First-principles data

formula; symmetry; method; formation energy per atom [eV/atom]
Li2ScMgPbBi; R3m; HSE; -0.44